Computed values

Task: estimate the PET-OMat-S (machine-learned potential) result for Y2Fe2CSi2 (C2/m) (at 3 GPa).
Answer: lowest optical phonon at the zone centre (negative if imaginary) 151.9 cm⁻¹

Q: What does GFN1-xTB (tight binding) give for Al₄NPAs₂ (No. 6)?
A: The lowest optical phonon at the zone centre (negative if imaginary) is 51.61 cm⁻¹.